{"formula": "Cs3Bi3SnS8", "sg": "R-3m", "xc": "r2SCAN+rVV10", "principal EFG component Vzz at the Cs site [×10²¹ V/m²]": -16.5, "(Vxx − Vyy)/Vzz at the Cs site": 0.27, "magnitude of CQ(Cs) [MHz]": 1.37, "max. NQR freq. (Cs) [MHz]": 0.291, "principal EFG component Vzz at the Bi site [×10²¹ V/m²]": -4.24, "(Vxx − Vyy)/Vzz at the Bi site": 0.85}
{"formula": "K3Ag3HgCl8", "sg": "R-3m", "xc": "r2SCAN+rVV10", "principal EFG component Vzz at the K site [×10²¹ V/m²]": -1.43, "(Vxx − Vyy)/Vzz at the K site": 0.30, "magnitude of CQ(K) [MHz]": 2.08, "max. NQR freq. (K) [MHz]": 1.05, "principal EFG component Vzz at the Ag site [×10²¹ V/m²]": 2.01, "(Vxx − Vyy)/Vzz at the Ag site": 0.00}
{"formula": "CoSnBr6", "sg": "C2/c", "xc": "r2SCAN+U+rVV10", "principal EFG component Vzz at the Co site [×10²¹ V/m²]": 8.25, "(Vxx − Vyy)/Vzz at the Co site": 0.10, "magnitude of CQ(Co) [MHz]": 83.8, "max. NQR freq. (Co) [MHz]": 17.9, "principal EFG component Vzz at the Sn site [×10²¹ V/m²]": 0.30, "(Vxx − Vyy)/Vzz at the Sn site": 0.10}
{"formula": "C11H15AgCl2N2O6S", "sg": "P21", "xc": "r2SCAN+rVV10", "principal EFG component Vzz at the Ag site [×10²¹ V/m²]": -16.9, "(Vxx − Vyy)/Vzz at the Ag site": 0.64, "principal EFG component Vzz at the S site [×10²¹ V/m²]": 0.98, "(Vxx − Vyy)/Vzz at the S site": 0.61, "magnitude of CQ(S) [MHz]": 1.64, "max. NQR freq. (S) [MHz]": 0.867}